* ZnBeS2 [Pmm2]: HSE06 hybrid DFT enthalpy of formation -1.05 eV atom⁻¹
* MoRb3O4 [Pnma, No. 62]: r2SCAN+U enthalpy of formation -1.95 eV atom⁻¹
* Tl6ZnCs6Ge6 [R-3, No. 148]: r2SCAN meta-GGA enthalpy of formation -0.18 eV atom⁻¹
* Ag3YOCl4 [P4/nmm, No. 129]: r2SCAN meta-GGA enthalpy of formation -1.56 eV atom⁻¹
* ZrCuTlSe3 [Cmcm, No. 63]: r2SCAN meta-GGA enthalpy of formation -1.03 eV atom⁻¹
* Ga2ZnCuBa8N8 [C2/m, No. 12]: optB86b-vdW enthalpy of formation -0.61 eV atom⁻¹
* CsTlBa2V2O8 [P21]: r2SCAN meta-GGA enthalpy of formation -2.73 eV atom⁻¹
* HgSeS [P213, No. 198]: r2SCAN+rVV10 enthalpy of formation -0.04 eV atom⁻¹
* Co2Pt [Cmcm]: r2SCAN meta-GGA enthalpy of formation -0.08 eV atom⁻¹
* Bi2Ta3Te5 [I-43m]: r2SCAN+rVV10 enthalpy of formation -0.26 eV atom⁻¹
* BeZnTe2 [P-4m2, No. 115]: r2SCAN+rVV10 enthalpy of formation -0.48 eV atom⁻¹
* ScCuTe2 [I-42d, No. 122]: HSE06+D3 enthalpy of formation -0.70 eV atom⁻¹
* ZrScN2 [P4/mmm, No. 123]: GGA-PBEsol enthalpy of formation -2.03 eV atom⁻¹
* In2AgLiS4 [I-4, No. 82]: r2SCAN+rVV10 enthalpy of formation -0.84 eV atom⁻¹
* Tc2MoC2 [P-6m2, No. 187]: r2SCAN meta-GGA enthalpy of formation -0.10 eV atom⁻¹
* InCu2SeS2 [Cc, No. 9]: r2SCAN meta-GGA enthalpy of formation -0.50 eV atom⁻¹